First-principles data

Hg₂AlPSe₂ (Cc, No. 9) / HSE06 / calculated Eg (direct) 1.13 eV / volumetric mass density 6.50 g/cm3
HfZr (P6̄m2, No. 187) / PBEsol / intrinsic resistivity at 300 K 45.3 μΩ·cm